DFT results

Al8N2AsP3Sb2 (C2) was studied in DFT (LDA) (remark: doubtful), where its electron effective mass equals 0.29 m_0.